Simulation summary

Calculations on germanium(IV) fluoride in I-43m (at 2 GPa) with r²SCAN+D3(BJ) yield a lattice parameter a of 5.102 Å, a calculated density of 3.717 g/cm^3 and a mean NN distance of 1.698 Å. In experiments on GeF4 (phase not stated) at ambient pressure, the density is 3.148 g/cm³ (78 K).